Simulation summary

monoclinic HfO2 in P21/c, No. 14, S_O–Va_O, on the O site with 3 Hf neighbours at a mean 2.08 Å and the O site with 3 Hf neighbours at a mean 2.08 Å, net spin 1 μB at charge +3 and 0 μB at charge +2, in a metastable form at charge +3 by HSE06 (remark: it has rearranged away from the named sites; one charge is never the lowest (negative U); the host also self-traps holes; such energies were too low in their lab check) => vertical photoionization energy (hole release from charge +3) 1.98 eV